Simulation summary

Calculations on MoS2: monolayer MoS2 with 2 O and 1 H added, and 1 Mo removed, structure 8022d4 with PBEsol yield an E_rel (start = 0) of 0.13 eV.
Calculations on SiO2: α-quartz with 1 N added and 2 O removed, in charge state +1, structure 03a993 with PBEsol yield an E_rel (start = 0) of 2.84 eV.
Calculations on HfO2: polar orthorhombic HfO2 with 1 C and 1 Zr added, and 1 Hf and 2 O removed, in charge state +2, structure 357bd7 with r2SCAN yield an E_rel (start = 0) of -0.19 eV.
Calculations on AlN: AlN with 1 C added, and 1 Al and 2 N removed, in charge state +1, structure bebcb9 with r2SCAN yield an E_rel (start = 0) of -1.87 eV.
Calculations on TiN: the TiN(001) surface with 3 O added, structure b6d60f with PBEsol yield an E_rel (start = 0) of -0.19 eV.
Calculations on GaN: GaN with 1 C, 1 Mg and 1 H added, and 1 Ga and 1 N removed, in charge state −1, structure 3d1ae9 with PBEsol yield an E_rel (start = 0) of -0.47 eV.
With r2SCAN, we obtain for Si: the Si(001) surface with 2 Ge, 1 Si and 2 H added, structure 90f02a an E_rel (start = 0) of -2.11 eV.
Calculations on GaAs: GaAs with 3 As removed, in charge state −1, structure 86b4dd with r2SCAN yield an E_rel (start = 0) of -1.26 eV.
With r2SCAN, we obtain for Ru: the Ru(0001) surface with 3 C and 1 O added, structure da8cc5 an E_rel (start = 0) of -0.65 eV.
With PBEsol, we obtain for In2O3: In2O3 with 2 Ga, 1 O and 1 Si added, and 3 In removed, in charge state −1, structure c740c6 an E_rel (start = 0) of -0.39 eV.
Calculations on defect structure 483948 in CdTe (Δn_Cl = +2, Δn_Te = −3, q = +2) with r2SCAN yield an E_rel (start = 0) of -0.10 eV.
With PBEsol, we obtain for SiC: 4H-SiC with 3 Cl and 1 Si added, in charge state +2, structure 03901a an E_rel (start = 0) of -4.47 eV.